Computed values

[HSE03+SOC] hexagonal Mo2GeN (No. 194): volume = 12.5 A^3/atom
[MACE-MPA-0 (machine-learned potential)] BaCa5Sr2Ta4O18 (P-6) (remark: doubtful: the cell and its end members may not have kept one structure): mixing energy relative to Ba3SrTa2O9 and Ca3SrTa2O9 in the P63/m structure = -1.887 meV per atom
[hybrid DFT (HSE06)] monoclinic ordered K0.5Na1.5N2Cl (No. 8): calculated bandgap = 0.00 eV
[SevenNet-l3i5 (machine-learned potential)] orthorhombic InPt3 (No. 65): formation enthalpy = -0.31 eV per atom
[LDA (VWN)] cubic Al3BN4 (No. 215), +1% biaxial (110) strain at constant perpendicular cell length: calculated min. direct gap = 3.194 eV
[DFT (r2SCAN)] tetragonal ZrAg2CdS4 (No. 82): volume = 24.7 A^3/atom
[SevenNet-0+D3(BJ) (machine-learned potential)] monoclinic ScNa3P2O8 (No. 12): lowest ω_opt(Γ) (< 0 if imaginary) = 43.24 cm⁻¹
[WC] cubic IrV2Ti (No. 216): density of states within about 0.2 eV of the Fermi energy = 0.745 states/eV per atom, mean Fermi velocity ⟨v_F⟩ = 3.700 10⁵ m/s
[hybrid DFT (HSE06)] cubic Ra2NaO6Br (No. 225), biaxially strained by -1.5% in the (001) plane: lowest ω_opt(Γ) (< 0 if imaginary) = 90.13 cm⁻¹
[DFT (PBEsol)] trigonal Zn5CdS4Se2 (No. 156), at p = 2 GPa: volume = 20.5 A^3/atom
[PET-OMat-S (machine-learned potential)] CaPtSn2Si (I4mm): Voigt–Reuss–Hill shear modulus = 16.02 GPa, VRH-averaged elastic modulus E = 44.70 GPa, c11 = 82.54 GPa, c12 = 59.84 GPa, c13 = 65.91 GPa, c33 = 94.88 GPa
[DFT (r2SCAN)] CdHg2ZnSTe3 (Amm2): ρ = 6.626 g/cc, average nearest-neighbor distance ⟨d_NN⟩ = 2.654 Å, a = 4.409 Å, cell parameter along the b axis = 8.977 Å, unit-cell edge length c = 12.59 Å, average distance between Cd and its 4 nearest neighbours = 2.762 Å